Calculated properties

With DFT-r2SCAN, we obtain for a v_Cd^0 center (next to 1 S and 3 Te) in Mg3Cd3S4Te2 [P3m1] (48-atom supercell) an average outward movement of the atoms coordinating the defect site of -0.317 angstrom and a max. displacement of host atoms of 0.361 angstrom.

With DFT-PBEsol, we obtain for a v_In^0 center (site 1 of 3) in In2GaP3 [Pmm2] (24-atom supercell) an average outward movement of the atoms coordinating the defect site of -0.276 angstrom and a max. displacement of host atoms of 0.398 angstrom.

Calculations on a v_Ti^0 center in TiTaRu4Al2 [P4/mmm] (32-atom supercell) with DFT-r2SCAN yield an average outward movement of the atoms coordinating the defect site of -0.035 angstrom and a max. displacement of host atoms of 0.036 angstrom.

With DFT-r2SCAN, we obtain for a Va_Nb^0 center (site 1 of 3) in Nb3WV2C6 [Pm] (24-atom supercell) an average outward movement of the atoms coordinating the defect site of 0.005 angstrom and a max. displacement of host atoms of 0.126 angstrom.

With DFT-r2SCAN, we obtain for a v_As^0 center (next to 4 Mg) in CsMg2Cd2As3 [P4mm] (32-atom supercell) an average outward movement of the atoms coordinating the defect site of 0.003 angstrom and a max. displacement of host atoms of 0.110 angstrom.

With r²SCAN+D3(BJ), we obtain for a Se_Sn^0 center (site 1 of 3) in ZrSn3SSe7 [P1] (24-atom supercell) an average outward movement of the atoms coordinating the defect site of -0.021 angstrom and a max. displacement of host atoms of 0.031 angstrom.

Calculations on a Nb_Mn^0 center (next to 3 Co, 3 Mn and 6 Nb) in Nb3Mn5Co3Al [P3m1] (36-atom supercell) with DFT-PBEsol yield an average outward movement of the atoms coordinating the defect site of 0.070 angstrom and a max. displacement of host atoms of 0.106 angstrom.

With DFT-r2SCAN, we obtain for a Zn_Bi^0 center in ZnBi2O6 [P-31m] (27-atom supercell) an average outward movement of the atoms coordinating the defect site of -0.063 angstrom and a max. displacement of host atoms of 0.138 angstrom.